RbYIn2Cl6 (space group R3), neutral H interstitial, 30-atom cell, from the pure elements
functional: AM05
remark: doubtful: it includes the strain energy of another functional's geometry
ΔE_f: 1.61 eV

MgLaNO (space group Pca21)
functional: AM05
theoretical bandgap energy: 1.52 eV

Mg2HfTiN4 (space group P2/m), neutral Ti vacancy, 32-atom cell, from the pure elements
functional: PET-OMat-S (machine-learned potential)
ΔE_f: 10.11 eV

h-BN, 2D sheet, 2 layers
functional: rMGGAC
ionization energy: 6.19 eV

Mg4Al2Ta2SeN7 (space group P1), far pair
functional: DFT (r2SCAN)
E_int of the pair (< 0 for attraction): -0.800 eV

MgSc4AgZn2 (space group R-3m), (11-20) face, 4.8 Å film
functional: r2SCAN+SOC
DOS near E_F (about ±0.2 eV): 1.229 states/eV per atom

NaCl-type YbP
functional: OFR2
DOS near E_F (about ±0.4 eV): 0.086 states/eV per atom

Y5RuIr4 (space group P4/mmm), (101) face, 13.3 Å film
functional: hybrid DFT (HSE06)
theoretical bandgap energy: 0.00 eV

CaGa2Al (space group Pnma), neutral Ca-on-Ga antisite defect (4-fold site), 32-atom cell, from the pure elements
functional: DFT (r2SCAN)
ΔE_f: 1.79 eV

La2Pd4InSi3 (space group P-4m2), neutral H interstitial, 30-atom cell, from the pure elements
functional: r2SCAN-L
remark: doubtful: it includes the strain energy of another functional's geometry
ΔE_f: 0.21 eV

SrFe2P4 (space group I4/mmm), neutral P-on-Fe antisite, 28-atom cell, from the pure elements
functional: DFT (r2SCAN)
ΔE_f: 2.66 eV

MoCo3 (space group Pmmn), (100) face, 6.0 Å film
functional: DFT (r2SCAN)
remark: doubtful
γ_surf: 2.61 J m-2

GaAl4InP3Sb3 (space group Pm)
functional: TM
remark: doubtful: the cell isn't fully relaxed
direction-averaged hole mass m_h (harmonic mean): 0.263 m₀
E_mix (ref. GaAl5P3Sb3 and GaIn5P3Sb3, both Pmm2): 5.505 meV per atom

HfO2 (space group P42/nmc), Co substituting for Hf, 6.25% Co
functional: hybrid DFT (HSE06)
unit cell dimension a: 3.573 Å
lattice constant c: 5.236 Å
average bond length at the dopant site (4 nearest neighbors): 1.802 Å
relative change in volume per atom: 0.806 %

ZrTaW2C4 (space group P21/m), (001) surface, 9.0 Å film
functional: hybrid DFT (HSE06)
theoretical bandgap energy: 0.00 eV

TiNb2Si2 (space group P4/mbm)
functional: PET-MAD-S 1.6 (machine-learned potential)
Voigt–Reuss–Hill shear modulus: 111.6 GPa
aggregate Young's modulus Y (VRH): 271.5 GPa
C11: 305.9 GPa
C12: 86.45 GPa
C13: 90.20 GPa
C33: 288.5 GPa

Fe2Co3, (0001) slab, about 10 Å thick ({111} on the underlying cubic axes)
functional: DFT (LDA)
remark: not the ground state
magnetization M: 1.76 μB/atom

CaAl3Ge (space group P1), substitutional Sr on the Ca site, 1 in 5
functional: DFT (PBEsol)
DOS near E_F (about ±0.4 eV): 0.429 states/eV per atom

NaAlF4 (space group Cmcm)
functional: hybrid DFT (HSE06)
theoretical bandgap energy: 9.21 eV

Al (space group I4/mmm), Au substitutional, 1 in 36
functional: DFT (r2SCAN)
DOS near E_F (about ±0.4 eV): 0.351 states/eV per atom

ZrMn3In6 (space group Pm)
functional: hybrid DFT (HSE06)
DOS near E_F (about ±0.4 eV): 0.387 states/eV per atom
near-E_F spin polarization: -13.16 %
max. atomic spin moment m_s: 4.502 μB
E_mix (ref. Mn2In3 and Zr2In3, both P4/m): 5.932 meV per atom

URu2Si2 (space group I4/mmm), (100) face, 6.2 Å film
functional: DFT (PBEsol)
remark: not the ground state
γ_surf: 2.53 J m-2

CaPtGeSi2 (space group I4mm), (100) surface, 10.7 Å film
functional: r2SCAN+SOC
DOS near E_F (about ±0.2 eV): 0.315 states/eV per atom

AgCuAu2Sn2 (space group Cmme), (010) face, 6.6 Å film
functional: hybrid DFT (HSE06)
remark: doubtful
DOS near E_F (about ±0.2 eV): 0.244 states/eV per atom